nitrided SiO2 layer on (001)-oriented Si, Si atom (bonded to 1 F at 1.58 Å and 3 O at 1.61 Å; bonded to the added F; 5.7 Å into the amorphous SiO2 from the interface) at a Si dangling bond (backed by three O) with added F (charge 0; 5.6 Å into the amorphous SiO2 from the interface) in a stack
functional: PBEsol ΔSCF on HSE06 geometries
remark: atoms' shifts narrowly missed their lab check; one small model of the interface; the frozen core made Si's shifts 12% too large in test molecules; includes this model's interface dipole
ΔE_B(Si 2p) referenced to the mean E_B inside the Si without the defect: 4.15 eV
initial-state Si 2p CLS vs. the mean line of the defect-free Si interior: 1.74 eV
contribution of final-state effects to ΔE_B(Si 2p), measured from the mean E_B inside the Si without the defect: 2.41 eV

diamond cubic silicon, substitutional nitrogen impurity neighboring a substitutional arsenic impurity, charge 0, atom: Si with 1 N at 1.83 Å and 3 Si at 2.35 to 2.43 Å, 1.8 Å from the defect
functional: PBEsol ΔSCF on r2SCAN geometries
remark: such values missed their lab check; one k-point can split like atoms by about 0.3 eV; the frozen core may make Si's shifts 10 to 20% too large
Si 2p BE shift vs. pristine crystal: 0.84 eV